1. AgMnAuO4 [Imma]: r2SCAN+SOC m_orb(Mn) for M ∥ b -0.009 μB, orbital moment μ_L of Mn for spins parallel to the c axis -0.009 μB
2. Li6Ir2Ge [R-3m]: r2SCAN meta-GGA Ir quadrupolar coupling magnitude 363 MHz, highest NQR transition frequency for Ir 181 MHz
3. orthorhombic Ti₃O₃N₂ [Cmcm], O(N) defect, in equilibrium with the phases into which the crystal would decompose: r2SCAN with HSE06 band edges (remark: further charges may be stable) formation energy in the +1 charge state with the Fermi level at the valence band maximum -2.17 eV, formation energy in the 0 charge state with the Fermi level at the valence band maximum 0.55 eV
4. I-42d ZnSiAs₂ (101) covered by I-42d AgAlS₂ (101): r2SCAN+rVV10 interface dipole potential step 0.38 eV
5. monoclinic NiSrBa₃ [Cc]: r2SCAN+rVV10 average Ba Bader charge 0.56 e, average Sr Bader charge 0.16 e, average Ni Bader charge -1.84 e
6. orthorhombic Zn₃Pt₂Ba₃ [Cmcm]: r2SCAN meta-GGA zz component of the Pt electric-field-gradient tensor in its principal axis system 19.7 ×10²¹ V/m², platinum electric field gradient (EFG) asymmetry parameter 0.46
7. orthorhombic Mn₄SrP₂ [Cmmm]: r2SCAN+SOC magnetocrystalline anisotropy constant 0.35 MJ/m³, MAE 0.066 meV per magnetic atom
8. orthorhombic Pt₂Ir₂La₅ [Cmce]: r2SCAN meta-GGA zz component of the Ir electric-field-gradient tensor in its principal axis system -19.8 ×10²¹ V/m², iridium electric field gradient (EFG) asymmetry parameter 0.20, Ir quadrupolar coupling magnitude 391 MHz, highest NQR transition frequency for Ir 197 MHz, zz component of the Pt electric-field-gradient tensor in its principal axis system -7.51 ×10²¹ V/m², platinum electric field gradient (EFG) asymmetry parameter 0.31
9. BiW4O12 [Fmmm]: r2SCAN+U per-atom electron population of the occupied Bi(6s) states 1.8, centroid of the occupied Bi 6s PDOS (E_F = 0) -10.44 eV, per-atom electron population of the occupied Bi(6p) states 1.1, centroid of the occupied Bi 6p PDOS (E_F = 0) -6.57 eV, per-atom electron population of the occupied W(5d) states 3.2, centroid of the occupied W 5d PDOS (E_F = 0) -5.97 eV
10. amorphous Si₀.₅₃La₀.₃₁Al₀.₁₆O₁.₇₆₅: r2SCAN+U with HSE06's shift (remark: a learned potential made the glass) calculated optical gap E_opt from Tauc extrapolation 6.270 eV, n at 633 nm 1.723
11. BiMnIn2S6 [P21/m], at 300 K: r2SCAN+rVV10 lattice thermal conductivity 1.3 W/(m·K), k_L (no isotope scattering) 1.3 W/(m·K), phonon thermal conductivity for a grain size of 100 nm 1.1 W/(m·K), thermal diffusivity α (lattice only) 0.85 mm²/s, constant-volume heat capacity 1.57 MJ/(m³ K), anharmonic linewidth/frequency (heat-capacity-weighted, %) 3.5
12. tetragonal Pd₁₂MnMg₃ [P4/mmm]: r2SCAN+SOC orbital moment μ_L of Mn for spins parallel to the c axis 0.014 μB, Mn orbital moment for magnetization along the a axis 0.014 μB
13. tetragonal Mn₂YP₂ [I4/mmm]: r2SCAN+SOC orbital moment μ_L of Y for spins parallel to [0 1 0.59] 0.002 μB, orbital moment μ_L of Mn for spins parallel to [0 1 0.59] 0.020 μB, Y orbital moment for magnetization along the a axis -0.003 μB, Mn orbital moment for magnetization along the a axis 0.014 μB
14. orthorhombic MnZrHf₂ [Cmcm]: r2SCAN+SOC orbital moment μ_L of Hf for spins parallel to the c axis -0.010 μB, orbital moment μ_L of Zr for spins parallel to the c axis -0.015 μB, Hf orbital moment for magnetization along the a axis -0.008 μB, Zr orbital moment for magnetization along the a axis -0.020 μB
15. monoclinic V₆SrO₁₁ [P2₁/m]: r2SCAN+U enthalpy of formation -2.6 eV/atom
16. CsCu2I3 [Cmcm], on the r2SCAN+rVV10 structure: G0W0@HSE06 calculated minimum vertical gap between the valence and conduction bands 4.13 eV
17. monoclinic IrMg₂Ge₂ [C2/m]: r2SCAN meta-GGA zz component of the Ir electric-field-gradient tensor in its principal axis system -15.3 ×10²¹ V/m², iridium electric field gradient (EFG) asymmetry parameter 0.50, Ir quadrupolar coupling magnitude 301 MHz, highest NQR transition frequency for Ir 157 MHz
18. monoclinic Ni₃Ca₂O₈ [C2/m], conduction electrons: HSE06+SOC absolute Seebeck coefficient S(T = 900 K) at doping level N = 1e+18 cm⁻³ -794 μV/K, absolute Seebeck coefficient S(T = 900 K) at doping level N = 1e+19 cm⁻³ -595 μV/K, absolute Seebeck coefficient S(T = 900 K) at doping level N = 1e+20 cm⁻³ -397 μV/K, absolute Seebeck coefficient S(T = 900 K) at doping level N = 1e+21 cm⁻³ -200 μV/K
19. monoclinic K₆Br₅ [C2/m]: HSE06 hybrid DFT calculated minimum vertical gap between the valence and conduction bands 0.98 eV
20. V2W [P-3m1]: r2SCAN meta-GGA Curie temp. 23 K, T_ord (mean field) 25 K, paramagnetic Curie–Weiss temperature 25 K, spin wave stiffness D 354 meV Å², exchange stiffness constant 1.6 pJ/m
21. monoclinic HgBaRb₂Cl₆ [P2₁/c]: r2SCAN+rVV10 zz component of the Hg electric-field-gradient tensor in its principal axis system 4.49 ×10²¹ V/m², mercury electric field gradient (EFG) asymmetry parameter 0.43, Hg quadrupolar coupling magnitude 42.0 MHz, highest NQR transition frequency for Hg 21.7 MHz
22. hexagonal MnScC₂ [P6₃/mmc]: r2SCAN+SOC orbital moment μ_L of Mn for spins parallel to the c axis 0.000 μB, Mn orbital moment for magnetization along the a axis 0.004 μB
23. monoclinic MgSc₃N [Pm]: r2SCAN meta-GGA average Bader volume per Mg atom 23.9 Å3, average Bader volume per N atom 15.2 Å3
24. orthorhombic ScCuBaTe₂Se [Cmcm], Cr(Sc) defect: HSE06 hybrid DFT (-/0) level relative to the valence band maximum 0.45 eV, (-/0) level's depth below the conduction band minimum 0.56 eV
25. F-43m BeSe (110) covered by Fd-3m C (110): r2SCAN+rVV10 work of separation (WoS) 1.09 J/m^2, interface dipole barrier 0.81 eV
26. AgAuZn2 [Cm]: r2SCAN meta-GGA zz component of the Au electric-field-gradient tensor in its principal axis system -5.85 ×10²¹ V/m², gold electric field gradient (EFG) asymmetry parameter 0.02, Au quadrupolar coupling magnitude 77.4 MHz, highest NQR transition frequency for Au 38.7 MHz
27. triclinic RuCoCa₂O₆ [P-1]: r2SCAN+U average electron effective mass 1.40 mₑ
28. rhombohedral SnSb₂Te₄ [R-3m], conduction electrons: r2SCAN+SOC (remark: The undoped crystal's own electrons and holes change the coefficient by 10 μV/K or more up to 10¹⁸ per cm³ at 300 K, up to 10¹⁹ at 600 K and up to 10²⁰ at 900 K, and the second set's often at heavier doping and lower temperature too. Those values, of which some even have their sign reversed, hang on the gap, and on giving electrons and holes the same relaxation time. r2SCAN usually makes a gap too narrow. HSE06 gives these bands a gap of 0.12 eV) absolute Seebeck coefficient S(T = 300 K) at doping level N = 1e+18 cm⁻³ -141 μV/K, absolute Seebeck coefficient S(T = 300 K) at doping level N = 1e+19 cm⁻³ -132 μV/K, absolute Seebeck coefficient S(T = 300 K) at doping level N = 1e+20 cm⁻³ -54 μV/K
29. amorphous SiO2 on Si0.25Ge0.75(001): r2SCAN with dielectric-dependent hybrid r2SCAN band edges (remark: the glass was annealed by switching bonds; this method missed its lab check) valence-band offset ΔE_v (hole barrier) 6.25 eV, E_c(SiO₂) − E_v(Si₀.₂₅Ge₀.₇₅) 3.99 eV
30. amorphous Si4O5N2, Si on O's site, mean over sites: HSE06 hybrid DFT (remark: this method missed its lab check in oxides; a learned potential made the glass; HSE06 spreads holes too much in silica) vertical trap level above the valence band edge for q = +2 → +1 3.05 eV, E_C − E_t, vertical transition +2 → +1 2.40 eV, vertical trap level above the valence band edge for q = +1 → 0 3.22 eV, E_C − E_t, vertical transition +1 → 0 2.26 eV, vertical trap level above the valence band edge for q = 0 → +1 0.59 eV, E_C − E_t, vertical transition 0 → +1 4.83 eV
31. orthorhombic SnCdCu₂Te₂Se₂ [Fmm2]: GW (G0W0@HSE06) calculated band gap E_g 0.7 eV
32. orthorhombic PtTiZr [Imma]: r2SCAN meta-GGA zz component of the Pt electric-field-gradient tensor in its principal axis system 2.60 ×10²¹ V/m², platinum electric field gradient (EFG) asymmetry parameter 0.99